DFT results

Q: What does r2SCAN give for polar orthorhombic (Pca21) HfO2 with La on 3.12% of the cation sites, Gd on 3.12% of the cation sites and compensating vacancies on 1.56% of the O sites (stress-free, one quasi-random Hf30LaGdO63 cell, uniform polarization reversal with oxygen crossing the cation planes, through Pbcm) (remark: not checked against measurements)?
A: The switching barrier is 163.0 meV per formula unit, the energy of the reversed state relative to the start, with the dopants left in place is -4.6 meV per formula unit and the spontaneous polarization (half the charge switched along c) is 67.6 μC/cm².

Q: What does ωB97X-D3(BJ) give for gaseous ZnH(NEt2)⁻ (doublet, anion of: (diethylamido)hydridozinc) (remark: the ion is at best metastable)?
A: The Zn-H distance (center to ligand) is 1.634 Å, the Zn-N distance is 1.948 Å and the H-Zn-N angle is 119 degrees.

Task: estimate the RPBE ΔSCF on r2SCAN+rVV10 geometries result for a surface Mo atom (bonded to O and 10 Mo, and to Zn of the adsorbate; 1.2 Å below the adsorbate-free surface's top heavy atom; one of 2 alike) beside reacted ZnEt2 (split into C2H5Zn (on Mo) and C2H5 (on Mo)) on half-monolayer (2×1) phase of O in triply coordinated sites on Mo(110) (coverage 0.89 per nm²) (remark: its lab check passed, but had no case like this; other products may be lower).
Answer: core-level Mo 3d5/2 binding energy (from the Fermi level, calibrated to one measured line) 227.88 eV and core-level Mo 3d5/2 binding-energy shift (relative to the substrate's own line) -0.02 eV

Q: What does r2SCAN give for the (131) twin interface in C54-phase TiSi$_2$ (with a the shortest axis and c the longest) (remark: not checked against measurements)?
A: The grain boundary energy is 0.543 J/m² and the excess volume per area is -0.03 Å.

Task: estimate the r2SCAN result for Ge$_{\mathrm{Al}}$ in intermetallic RuAl [Pm$\bar{3}$m, no. 221] (remark: not checked against measurements).
Answer: formation energy relative to that of Ge's most stable site (extreme Ru-rich limit, where a native defect costs no energy) 0.00 eV, formation energy relative to that of Ge's most stable site (extreme Al-rich limit, where a native defect costs no energy) 0.00 eV and formation energy relative to that of Ge's most stable site (chemical potentials midway between their two extremes) 0.00 eV

Task: estimate the r2SCAN+rVV10 result for the reaction N-H* + Ta(NtBu)(NMe2)3 → N-Ta(NHtBu)(NMe2)3* (Ta(NtBu)(NMe2)3 = (tert-butylimido)tris(dimethylamido)tantalum) on amorphous Si$_3$N$_4$ with 4.3 NH$_2$ and 4.3 NH per 100 Å² of surface (1.16 nm² cell) (remark: its edge-sharing tetrahedra may be unusually reactive; one patch of a glass that a learned potential made; the slab has a lower form).
Answer: length of the new H-N bond in the product 1.02 Å and length of the new Ta-N bond in the product 2.11 Å

Task: estimate the r2SCAN result for Ta [Im$\bar{3}$m, no. 229] (in tension along [110], other stresses relaxed) (remark: past the first instability in r2SCAN).
Answer: strain energy (at 40% tensile strain) 984.2 meV/atom

Q: What does r2SCAN ΔSCF on r2SCAN+rVV10 geometries give for a surface O atom (bonded to Ga, and to Si of the adsorbate; 0.5 Å above the adsorbate-free surface's top heavy atom) beside the adsorbed product of the step O-Si(SiCl3)Cl2* + H2O → O-Si(SiCl3)Cl(OH)* + HCl (earlier: Si2Cl6 binds at O-H and loses Cl as HCl; SiCl3 = trichlorosilyl) on amorphous InGaZnO4 with 6.9 OH per nm² (coverage 0.86 per nm²) (remark: its lab check passed, but had no case like this; one small patch, and a learned potential made the glass; the surface is metastable, as it has a lower form; the product may have lower forms)?
A: The core-level O 1s binding energy (from the vacuum level of the adsorbate-free surface, calibrated to one measured line) is 536.14 eV, the core-level O 1s binding-energy shift (relative to the substrate's own line) is 1.59 eV, the initial-state part of the O 1s shift (relative to the substrate's own line) is 0.51 eV and the final-state (screening) part of the O 1s shift (relative to the substrate's own line) is 1.08 eV.

Task: estimate the ωB97X-D3(BJ) result for gaseous SnH2Et2⁺ (doublet, cation of: diethyldihydridotin).
Answer: H-Sn-H angle 116 degrees

Task: estimate the r2SCAN+rVV10 result for tricarbonyl(trimethylenemethane)ruthenium adsorbed on a full inhibitor layer of acetylacetone (enol) (bound by Hacac + OH* → C5H7O2* + H2O; 2.8 per nm²), less one molecule per cell, on Cu$_2$O(100) with 5.6 bridging OH per 100 Å² (model for the native oxide on copper) (1.43 nm² cell).
Answer: shortest distance from the molecule's C to an inhibitor's H 2.54 Å, height of the precursor's Ru above the undisturbed layer's top heavy atom 1.0 Å and net Bader charge of the adsorbed molecule -0.03 e

Q: What does scalar-relativistic LDA give for an isolated pair of neutral Co and Br atoms (lowest electronic state found, head-on collision, by centre-of-mass energy) (remark: not checked against measurements)?
A: The distance of closest approach (at 1000 eV) is 0.569 Å and the distance of closest approach (at 3000 eV) is 0.3956 Å.

Task: estimate the PBEsol result for the perovskite compound BaTiO$_3$ ((111) film at 0% biaxial strain, space group Cm, pseudocubic axes a ≤ b ≤ c, single domain at 0 K and fixed strain) (remark: the same calculation in r2SCAN+rVV10 missed its lab check; functionals give different space groups; the cell is polar, so this may be a frozen ferroelectric's response; r2SCAN+rVV10 missed a lab check of how strain shifts anatase's soft mode).
Answer: polarization induced by 1 MV/cm (normal to the film, in the softer sense) 7.10 μC/cm² and energy density stored at 1 MV/cm (normal to the film, in the softer sense) 3.90 J/cm³